Calculated properties

[r2SCAN on r2SCAN+rVV10 geometries] half-monolayer (2×1) phase of O in triply coordinated sites on Mo(110), surface Mo atom (bonded to 10 Mo, and to O of the adsorbate; 1.2 Å below the adsorbate-free surface's top heavy atom) beside reacted 2,2,6,6-tetramethyl-3,5-heptanedione (enol) (split into C11H19O2 (on Mo) and H (on O)), surface concentration Γ = 0.55 nm⁻² (remark: other products may be lower): Bader charge on Mo in the ground state = 0.21 e, Bader charge of Mo with the core hole (hole charge included) = -0.20 e
[r2SCAN meta-GGA] Mo interstitial in a-Sc₂O₃, for q = +5, averaged over cells with only the lowest-energy site of each counted (remark: a learned potential made the glass): atoms-in-molecules (AIM) charge on Mo = 2.58 e, M_tot = 1 Bohr magnetons
[r2SCAN meta-GGA] IrAl (Pm-3m), Mo on Al's site at the antiphase boundary on (110), with a shift of 1/2[1-11], after sliding sideways from the ideal structure: net atomic charge of Mo from Bader analysis, site nearest the fault plane = 1.06 e, nearest-neighbor distance of Mo on the site nearest the fault plane = 2.519 Å, molybdenum Bader net charge away from the fault (bulk-like site) = 0.92 e, d_NN(Mo) far from the fault = 2.642 Å, relaxation volume far from the fault = 6.1 Å^3
[r2SCAN meta-GGA] 2H-MoS₂ (P6₃/mmc), vacancy–niobium complex (VS–NbMo), 2H stacking, cell parameters taken from experiment, defect charge -1 (remark: the vacancy's electrons may be shared out unevenly): avg. Bader charge (2 Mo sites, 2.5 Å from defect center) = 1.02 e, avg. Bader charge (2 S sites, 2.5 Å from defect center) = -0.72 e, Bader charge on a single S atom at 2.6 Å from the defect centre = -0.74 e, avg. Bader charge (2 S sites, 3.3 Å from defect center) = -0.67 e, avg. Bader charge (2 Mo sites, 3.4 Å from defect center) = 1.21 e, avg. Bader charge (2 S sites, 3.4 Å from defect center) = -0.69 e
[r2SCAN meta-GGA] an extra Mo atom in amorphous Hf2Si2O5N2, charge +1, mean over cells' lowest sites (remark: a learned potential made the glass): atoms-in-molecules (AIM) charge on Mo = 1.06 e, M_tot = 2 Bohr magnetons
[r2SCAN meta-GGA] PtAl2 (Fm-3m), Mo migration by the vacancy mechanism, on Al's site, paired with a vacancy of Al: Bader charge of Mo in the lowest-energy configuration = -0.63 e, μ(Mo) in the lowest-energy state = 0 Bohr magnetons, ground-state relaxation volume = -5.7 Å^3, d_min(Mo-Al) in the lowest-energy configuration = 2.61 Å, d_min(Mo-Pt) in the lowest-energy configuration = 2.87 Å
[r2SCAN meta-GGA] Mo interstitial in a-TeO₂, for q = +4, averaged over cells with only the lowest-energy site of each counted (remark: a learned potential made the glass): atoms-in-molecules (AIM) charge on Mo = 2.79 e, M_tot = 0.0 Bohr magnetons
[r2SCAN on r2SCAN+rVV10 geometries] bare, unpassivated (001) surface of the C54 polymorph of TiSi₂, Mo atom (in Cl2MoO; bonded to O and 2 Cl, and to 2 Si and 2 Ti of the surface) of reacted MoOCl4 (split into Cl2Mo (on Si and Ti), O (on Si and Ti) and 2 × Cl (on Ti)), surface concentration Γ = 0.64 nm⁻² (remark: the thin slab distorts; the surface is metastable, as it has a lower form; other products may be lower): Bader charge on Mo in the ground state = 0.60 e, Bader charge of Mo with the core hole (hole charge included) = 0.23 e, Bader electron gain ΔN of the adsorbate in response to core ionization (overestimates the transferred charge) = 1.27